First-principles data

Compound & Symmetry & System & Theory & Remark & DFT-scaled ordering energy (ML potential cluster expansion) [meV atom⁻¹] \\
\hline
Ta-Cu-Ga compound Ta6Cu4Ga3 & Pnma & pair: Cu Ga & PET-MAD, in a cluster expansion on structures that the potential relaxed and DFT didn't & not scaled to DFT & 20 \\